Simulation summary

Crystal; Symmetry; System; Theory; Remark; Result
RbPdF6; -; (11-20) film, about 8 Å thick (on the ordered crystal's own axes), with Cl for the outermost F; GAM; -; work function 7.14 eV
Ba2BiTaO6; R-3; neutral O interstitial, 40-atom cell, from the pure elements; optB88-vdW; doubtful: it includes the strain energy of another functional's geometry; formation energy 0.71 eV